Computed values

r2SCAN run on orthorhombic Tl₂In (Cmmm) finished: ρ_calc = 10.03 g/cm³, energy relative to competing phases = 32 meV/atom, cohesive energy per atom = 2.16 eV per atom, DOS(EF) = 0.44 per eV per atom
r2SCAN+rVV10 run on trigonal Mg₂ZnP₂ (P3m1) finished: ρ_calc = 3.22 g/cm³, energy relative to competing phases = 12 meV/atom, cohesive energy per atom = 3.12 eV per atom
rev-vdW-DF2 run on triclinic Bi₃AsTe₃S₃ (P1) finished: ρ_calc = 6.61 g/cm³, energy relative to competing phases = 38 meV/atom
r2SCAN run on tetragonal CaHfIr (P4/nmm) finished: ρ_calc = 9.31 g/cm³, energy relative to competing phases = 27 meV/atom, cohesive energy per atom = 5.86 eV per atom, DOS(EF) = 1.02 per eV per atom
r2SCAN+rVV10 run on NaAs (P212121) finished: ρ_calc = 3.44 g/cm³, energy relative to competing phases = 6 meV/atom, cohesive energy per atom = 2.60 eV per atom
r2SCAN run on CaCo2As2 (I4/mmm) finished: ρ_calc = 6.32 g/cm³, energy relative to competing phases = -3 meV/atom, cohesive energy per atom = 4.04 eV per atom, DOS(EF) = 0.43 per eV per atom
r2SCAN+U run on ilmenite cobalt metatitanate finished: ρ_calc = 4.97 g/cm³, energy relative to competing phases = -1 meV/atom [expt.: density 4.986 g/cm³ (X-ray)]
r2SCAN run on hexagonal Sc₃GeN₂ (P6₃/mmc) finished: ρ_calc = 4.66 g/cm³, energy relative to competing phases = 47 meV/atom, cohesive energy per atom = 5.96 eV per atom, DOS(EF) = 0.18 per eV per atom